Simulation summary

Q: What does r2SCAN+rVV10 give for the reaction Ge-Ge + HF → Ge-F + H-Ge of one molecule with one Ge-Ge bond in a-GeSe (at one 2.5 Å bond picked for a low product, with the attacked Ge bonded to 3 Se and 1 Ge, and the leaving Ge to 4 Ge at angles of 82°, 107° and 112° to the bond, before the molecule comes) (remark: a learned potential made the glass)?
A: The Bader charge on the attacked Ge atom is 0.71 e and the leaving Ge Bader charge is 0.08 e.

Q: What does r2SCAN+rVV10 give for the reaction Ge-Se + HBr → Ge-Br + H-Se of one molecule with one Ge-Se bond in a-GeSe2 (in the reaction product formed at one typical 2.65 Å bond, where the attacked Ge had 3 Se ligands and the departing Se bound 3 Ge at 97° and 105° to that bond) (remark: a learned potential made the glass; the attacked bond doesn't fully break)?
A: The Bader charge on the attacked Ge atom is 0.77 e, the leaving Se Bader charge is -0.20 e, the atoms-in-molecules (AIM) net charge of the molecule's bromine is -0.54 e and the q_Bader(transferred H) is -0.01 e.

Task: estimate the r2SCAN+rVV10 result for the reaction Ge-S + HBr → Ge-Br + H-S of one molecule with one Ge-S bond in amorphous GeS2 (at one 2.22 Å bond picked as typical, with the attacked Ge bonded to 4 S, and the leaving S to 2 Ge at an angle of 106° to the bond, at the transition state) (remark: a learned potential made the glass; the highest of 2 saddles).
Answer: Bader charge on the attacked Ge atom 1.40 e, leaving S Bader charge -0.37 e, atoms-in-molecules (AIM) net charge of the molecule's bromine -0.63 e and q_Bader(transferred H) 0.17 e

Task: estimate the r2SCAN+rVV10 result for the reaction Ge-O + NH3 → Ge-NH2 + H-O of one molecule with one Ge-O bond in a-GeO2 (at one 1.76 Å bond picked as typical, with the attacked Ge bonded to O at 1.76, O at 1.76, O at 1.76 and O at 1.77 Å, and the leaving O to 2 Ge at an angle of 126° to the bond, at the transition state) (remark: a learned potential made the glass; the highest of 2 saddles; a higher saddle may lie on the way).
Answer: Bader charge on the attacked Ge atom 2.38 e, leaving O Bader charge -1.24 e, atoms-in-molecules (AIM) net charge of the molecule's nitrogen -1.36 e and q_Bader(transferred H) 0.58 e